Cl/Rh(100) with 20.9 Cl atoms nm⁻² adsorbed on the originally clean surface, 1.15 nm² cell | r2SCAN+rVV10 (remark: a rebuilt layer, which a real surface needn't reach; from a provisional projection; its electronic state is in doubt; r2SCAN+rVV10's magnetism here may be an artefact) | mean ICOHP of the intact back bonds to Rh before the modification (surface Rh bonded to 2 Cl of the added atoms): -1.30 eV | mean ICOHP of the intact back bonds to Rh after the modification (surface Rh bonded to 2 Cl of the added atoms): -1.41 eV